AgSc(SeO4)2 (C2/m)
functional: HSE
calculated band gap: 3.93 eV

epsilon-indium monoselenide, (11-24) slab
functional: r2SCAN+rVV10
surface energy: 0.71 J/m²